Task: estimate the r2SCAN result for intermetallic Pd2Al (space group Pnma).
Answer: bare conduction-electron plasma energy Ep 5.02 eV, lowest bare plasma energy over all polarisations 3.90 eV, lowest bulk plasmon energy 15.79 eV, localised surface plasmon Q factor (−ε1/ε2) for 633 nm light 0.55, solar-weighted absorptance of an optically thick sample 35 % and visible light transmittance of a 10 nm film 30 %

As measured, BaGeO3 (hexagonal) has a density of 4.73 g/cm³.
Task: estimate the r2SCAN result for BaGeO3 (space group P-1).
Answer: G 22.2 GPa, elastic modulus 59.5 GPa, Poisson's ratio 0.34, theoretical density 5.02 g/cm3, modulus of hydrostatic compression 62.4 GPa and universal anisotropy factor AU 2.2

Q: What does r2SCAN + spin-orbit coupling give for Mn(CO3)(SO4) (space group P21/m)?
A: The magnetic anisotropy energy density is 0.27 MJ/m³ and the MAE is 0.20 meV per magnetic atom.

Q: What does r2SCAN give for uranium iron arsenide (UFeAs) (space group C2/m)?
A: The Vzz at the Fe nucleus is 11.0 ×10²¹ V/m², the (Vxx − Vyy)/Vzz at the Fe site is 0.12, the Vzz at the As nucleus is -3.33 ×10²¹ V/m², the (Vxx − Vyy)/Vzz at the As site is 0.39, the As quadrupolar coupling magnitude is 25.1 MHz and the highest nuclear quadrupole resonance frequency of arsenic is 12.9 MHz.

Task: estimate the r2SCAN result for CsAuF6 (space group R-3).
Answer: G 6.1 GPa, elastic modulus 16.2 GPa, Poisson's ratio 0.32, theoretical density 5.18 g/cm3, modulus of hydrostatic compression 15.1 GPa and universal anisotropy factor AU 4.0

Q: What does r2SCAN give for intermetallic TiV2Mo2 (space group Cmcm)?
A: The G is 44.4 GPa, the elastic modulus is 124 GPa, the Poisson's ratio is 0.39, the theoretical density is 7.71 g/cm3, the modulus of hydrostatic compression is 195 GPa and the universal anisotropy factor AU is 1.8.

As measured, CuTe (Pmmn) has a formation enthalpy of -6 kcal/mol (298 K).
Task: estimate the r2SCAN+rVV10 result for copper telluride (CuTe) (space group P-3m1).
Answer: E_form -0.06 eV/atom

Q: What does r2SCAN shifted to the HSE06 gap give for cesium manganese oxide (CsMnO4) (space group Pnma)?
A: The photon energy hν at the 1 per micron onset of direct absorption is 3.54 eV, the computed energy difference ΔE (absorption onset minus band gap) is 0.03 eV, the photon energy hν at the 10 per micron onset of direct absorption is 3.58 eV, the 589 nm absorption coefficient due to k-conserving transitions is 0.00 per μm and the ideal solar cell efficiency for a 0.5 μm thick absorber with direct absorption only is 1.1 %.

Q: What does HSE06 give for Ba7Rh(BO3)6 (space group R-3)?
A: The computed energy gap is 1.76 eV.

Task: estimate the r2SCAN result for ZnYAsO (space group R-3m).
Answer: B/G 1.81, longitudinal acoustic velocity 5.40 km s⁻¹, speed of sound (transverse waves) 3.05 km s⁻¹, average speed of sound 3.39 km s⁻¹, Debye temperature 390 K and κph,min 0.95 W/(m K)

Task: estimate the r2SCAN result for intermetallic LuNiPb (space group P-62m).
Answer: reflectance at 450 nm 51 %, reflectance at 550 nm 47 %, reflectance at 633 nm 56 % and reflectance at 650 nm 58 %

Task: estimate the r2SCAN result for palladium germanide (Pd3Ge2) (space group Cmcm).
Answer: Bader partial charge averaged over Pd sites -0.28 e and Bader partial charge averaged over Ge sites 0.42 e

Task: estimate the r2SCAN+U result for Mn(HF2)2 (space group Fddd).
Answer: hole effective mass along b 1.7 mₑ, hole effective mass along the c axis 8.4 mₑ and effective hole mass parallel to a 9.4 mₑ

Task: estimate the r2SCAN result for umangite (Cu3Se2).
Answer: reflectance at 450 nm 25 %, reflectance at 550 nm 20 %, reflectance at 633 nm 18 % and reflectance at 650 nm 19 %

In the lab, TlI (Cmcm) shows a cohesive energy of 425 kJ/mol (heats of formation) and a formation enthalpy of -29.7 kcal/mol (298 K). In the lab, TlI (yellow rhombic, Cmcm) shows a density of 7.1 g/cm³.
Q: What does r2SCAN+rVV10 give for NaCl-type TlI?
A: The E_hull is 20 meV atom⁻¹, the atomization energy per atom is 2.61 eV/atom, the theoretical density is 6.55 g/cm3 and the formation energy with SOC is -0.619 eV/atom.

Q: What does r2SCAN give for intermetallic La2MgNi4Sn3 (space group P-4m2)?
A: The E_form is -0.50 eV/atom.

Task: estimate the r2SCAN+rVV10 result for indium bismuth arsenide (In2BiAs) (space group P-4m2).
Answer: G 20.5 GPa, elastic modulus 53.8 GPa, Poisson's ratio 0.31, theoretical density 6.51 g/cm3, modulus of hydrostatic compression 47.0 GPa and universal anisotropy factor AU 0.57

Task: estimate the r2SCAN result for barium platinum gallium antimonide (Ba2Pt6GaSb) (space group C2/m).
Answer: g(EF) 0.31 per eV per atom

Task: estimate the r2SCAN result for intermetallic SrPtAl9 (space group P6_3/mmc).
Answer: reflection dip wavelength λ_dip 720 nm and reflectivity at the dip 63 %

Task: estimate the r2SCAN+rVV10 result for VSbS3 (space group Pnma).
Answer: net magnetic moment μ 0.40 μB per atom

Q: What does r2SCAN+rVV10 shifted to the HSE06 gap give for C13H9NO6 (space group P-1)?
A: The n (λ = 589 nm, E at 35° to b) is 1.57, the refractive index n at 42° from [100] (λ = 589 nm) is 1.97 and the refractive index (589 nm, 48° from c) is 2.71.

Q: What does r2SCAN shifted to the HSE06 gap give for potassium chromium tungsten nitride (K2CrWN4) (space group P1)?
A: The computed energy difference ΔE (absorption onset minus band gap) is 0.31 eV, the photon energy hν at the 10 per micron onset of direct absorption is 2.23 eV, the 589 nm absorption coefficient due to k-conserving transitions is 6.1 per μm and the ideal solar cell efficiency for a 0.5 μm thick absorber with direct absorption only is 20.0 %.

Q: What does r2SCAN shifted to the HSE06 gap give for Sn2In2CuAgS8 (space group Imm2)?
A: The computed energy difference ΔE (absorption onset minus band gap) is 0.16 eV, the photon energy hν at the 10 per micron onset of direct absorption is 2.33 eV, the 589 nm absorption coefficient due to k-conserving transitions is 8.1 per μm and the ideal solar cell efficiency for a 0.5 μm thick absorber with direct absorption only is 27.2 %.

Q: What does r2SCAN give for CrNdOSe2 (space group C2/m)?
A: The B/G is 1.82, the longitudinal acoustic velocity is 5.13 km s⁻¹, the speed of sound (transverse waves) is 2.89 km s⁻¹, the average speed of sound is 3.21 km s⁻¹, the Debye temperature is 361 K and the κph,min is 0.86 W/(m K).